Computed values

Formula  Symmetry  Method  Bulk modulus B [GPa]  experimental value
PdMn3S6  C2/m  r2SCAN  71  -
CaZrAs2  R-3m  r2SCAN+rVV10  79  -
Y4BS3  Cmmm  r2SCAN  91  -
lithium nitrate (LiNO3)  R-3c  r2SCAN+rVV10  51  bulk modulus 40 GPa
NiRe  P4/mmm  r2SCAN  308  -
In3AsP2  Imm2  r2SCAN  65  -